1. bare monoclinic HfO2(001), ordered monolayer of the thiol C12H10S (R-SH → RS* + H*, R = biphenyl-4-yl, H* on a surface anion), 3.79 molecules per nm², 2 per cell: rev-vdW-DF2 (remark: not checked against measurements) reaction energy per molecule (from the uncoated surface and the gas, negative if favourable) -2.04 eV, reaction energy per area (from the uncoated surface and the gas, negative if favourable) -7.7 eV/nm²
2. clean Cu(100), ordered monolayer of the phosphonic acid C12H11O3P (R-PO(OH)2 → RPO3H* + ½ H2, R = biphenyl-4-yl), areal density 3.94 nm⁻², 2-molecule supercell: r2SCAN+rVV10 on rev-vdW-DF2 geometries (remark: not checked against measurements) reaction energy per molecule (from the uncoated surface and the gas, negative if favourable) -2.78 eV, work function of the uncoated surface 4.67 eV
3. bare (0001) surface of α-Al$_{2}$O$_{3}$, ordered monolayer of the carboxylic acid C13H10O2 (R-COOH → RCOO* + H*, R = biphenyl-4-yl, H* on a surface anion), areal density 5.11 nm⁻², 2-molecule supercell: optB88-vdW on rev-vdW-DF2 geometries (remark: not checked against measurements) reaction energy per molecule (from the uncoated surface and the gas, negative if favourable) -3.23 eV